First-principles data

formula  symmetry  case  functional  remark  result
InSb (indium(III) antimonide)  -  film with its surfaces parallel to the (110) planes, about 9 Å thick, with P for the outermost Sb  HSE06@PBE  -  electron affinity 4.34 eV
AlGa3O6  R3  gallium-site germanium (site 2 of 3), 16.7% Ge  PBE+D3(BJ)  doubtful: the moment doesn't fit the electron count, so bands are partly filled on this k-mesh  net spin moment of the cell 0.695 μB; largest spin moment on one atom 0.190 μB
Ge3Si3N8  P-6  -  HSE06@PBE  -  calculated widest gap near the Fermi level 4.772 eV; calculated gap between filled and empty levels 4.772 eV
Pd2SeS3  Pc  -  PBEsol  -  density of states within about 0.4 eV of the Fermi level 0.154 states/eV per atom
α-gallium germanium telluride  -  isolated sheet, 2 layers  PBE+D3(BJ)  -  cleavage energy 0.33 J/m2
Al4Ni3(0 0 1) slab  C2/m  4.5 Å film  PBEsol  -  surface energy 1.64 J/m2
TaW  -  film with its surfaces parallel to the (100) planes, about 10 Å thick, with Mo for the outermost Ta  RPBE  doubtful  density of states within about 0.2 eV of the Fermi level 1.492 states/eV per atom
Ge4SiSn3  P3m1  neutral germanium vacancy (next to 3 Ge and 1 Si), 32-atom cell, from the pure elements  LDA  -  formation energy 2.28 eV